According to rev-vdW-DF2, O$_3$ on the Ru(0001) surface at a 2,3-dimethyl-1,3-butadiene precoverage of 1.3 molecules nm⁻² (1.59 nm² cell, dmbd: 2,3-dimethylbutadiene) (remark: includes a transfer of charge that depends on the cell, and is probably overstated; an adsorbed state may be short-lived; only a state on top of the layer, and a chemisorbed one may have been missed; it may split as it lands) has a O-O bond length within the adsorbate of 1.32 Å.